Compound, Symmetry, Method, Result
Fe3Ta2Sc, P4/mmm, DFT (r2SCAN), interband part of Im ε(ω) at a photon energy of 3 eV 23; interband part of Im ε(ω) at a photon energy of 5 eV 15
ThAg2Na2Te4, C2/m, r2SCAN+rVV10, theoretical smallest direct gap 0.82 eV; theoretical band gap with SOC 0.76 eV
B19 CdAu, -, DFT (r2SCAN), interband part of Im ε(ω) at a photon energy of 0.5 eV 20; interband part of Im ε(ω) at a photon energy of 0.75 eV 20; interband part of Im ε(ω) at a photon energy of 1 eV 25; interband part of Im ε(ω) at a photon energy of 1.25 eV 18; interband part of Im ε(ω) at a photon energy of 1.5 eV 16; interband part of Im ε(ω) at a photon energy of 2 eV 16
Cu3Ca6Ge5, Cm, DFT (r2SCAN), product of resistivity and electron mean free path along the least favourable axis 239 ×10⁻¹⁶ Ω m²
PbCu3TeO7, Pnma, r2SCAN+U, number of electrons in occupied 5s states per Te atom 0.7; normalized first moment of the occupied Te 5s projected density of states about the VBM -10.17 eV; number of electrons in occupied 5p states per Te atom 1.3; normalized first moment of the occupied Te 5p projected density of states about the VBM -5.98 eV; number of electrons in occupied 2p states per O atom 5.1; normalized first moment of the occupied O 2p projected density of states about the VBM -3.22 eV
FeCaBa2O6, Fm-3m, r2SCAN+U, logarithmic volume derivative of the magnetic moment 0.26; bulk modulus B 118 GPa
Y2WO6, P2/c, DFT (r2SCAN), bulk modulus B 163 GPa
Hf4CoCu, P4/mmm, DFT (r2SCAN), μ_Co 1.46 μ_B
Ge3As2Se6, R-3m, r2SCAN+rVV10, linear pressure coefficient of E_g -27.0 meV/GPa; theoretical volumetric deformation potential of the energy gap 1.20 eV; theoretical slope of the minimum direct gap vs. ln(V/V_0) 1.17 eV; bulk modulus B 44.5 GPa
Nb2Rb2P2S11, P21/m, r2SCAN+rVV10, first-neighbor distance r(P–S) 1.98 angstrom; closest S–S contact distance 2.00 angstrom; first-neighbor distance r(Nb–S) 2.35 angstrom; first-neighbor distance r(Rb–S) 3.26 angstrom
AlY6Se3S2, C2/m, DFT (r2SCAN), formation energy -1.82 eV atom⁻¹
Rb3AmF8, I4/mmm, DFT (r2SCAN), m_h* (ab plane) 30 mₑ; hole effective mass along the c axis 7.3 mₑ
Al5Fe9La6, I4/mcm, DFT (r2SCAN), net magnetization 1.09 μ_B/atom
TiLuO3 perovskite, -, r2SCAN+U shifted to the HSE06 gap, "theoretical energy difference ΔE (absorption onset minus band gap) 0.21 eV; direct optical absorption onset E_onset at 10 μm⁻¹ 2.55 eV; α_dir(589 nm) 0.00 per μm; ideal solar cell efficiency η (thickness L = 0.5 μm, direct absorption) 11.4 %"
Cr6CN2, P-31m, DFT (r2SCAN), electric field gradient V_zz at Cr -3.87 ×10²¹ V/m²; EFG asymmetry (Cr) 0.02; magnitude of e²qQ/h at the Cr site 14.0 MHz; highest-frequency Cr NQR line 7.01 MHz; electric field gradient V_zz at C 0.21 ×10²¹ V/m²; EFG asymmetry (C) 0.66
IrSn3S8, C2/m, r2SCAN+rVV10, density of electronic states at ε_F 0.40 per eV per atom
Ni4NbP16, C2/c, DFT (r2SCAN), plasma frequency 1.64 eV; root mean square (RMS) electron velocity on the Fermi surface 2.27 ×10⁵ m/s; resistivity–mean free path product (ρλ) 45.2 ×10⁻¹⁶ Ω m²; smallest principal plasma frequency 1.23 eV; largest intraband plasma frequency 2.00 eV; ρλ along the most favorable axis 33.2 ×10⁻¹⁶ Ω m²
Au3AgSr2, Cm, DFT (r2SCAN), "CIELAB lightness L* 78; CIELAB a* (+ red, − green) -6; CIELAB b* 0.00; chroma C* 6"
AlPt6La2Si, Pmmn, DFT (r2SCAN), avg. Bader charge (La) 1.76 e; avg. Bader charge (Pt) -1.12 e; avg. Bader charge (Al) 2.01 e; avg. Bader charge (Si) 1.22 e
AlAg, P4/nmm, DFT (r2SCAN), position of the reflectivity dip 520 nm; reflectance R(λ_dip) 67 %
InTa2B, P63/mmc, DFT (r2SCAN), plasma frequency 3.52 eV; root mean square (RMS) electron velocity on the Fermi surface 5.79 ×10⁵ m/s; resistivity–mean free path product (ρλ) 24.7 ×10⁻¹⁶ Ω m²; smallest principal plasma frequency 3.50 eV; largest intraband plasma frequency 3.56 eV; ρλ along the most favorable axis 24.6 ×10⁻¹⁶ Ω m²
La3CoSn7, Amm2, DFT (r2SCAN), C44 33.1 GPa; C55 30.4 GPa; C66 51.7 GPa
CeS2Cl5, P1, r2SCAN+rVV10, net magnetization 0.12 μ_B/atom
CuPdBaSi2, I-4m2, DFT (r2SCAN), B_0 67 GPa